First-principles data

Compound; Symmetry; System; Method; Cell volume per atom [Å^3/atom]
Cu7 Ni3; C2/m; +3% equibiaxial strain in (010); r²SCAN; 11.3
C8H2F4Se4; C2/m; 4.5 GPa; r2SCAN+D3(BJ); 14.4